First-principles data

DFT (LDA) gives substitutional Nb on the Co site (Nb_{Co}) (6-fold site) in cubic Hf4Co7Ge6 [#229] (1 in every 14 substituted) (remark: doubtful: it includes the strain energy of another functional's geometry) an energy of substitution of 0.86 eV.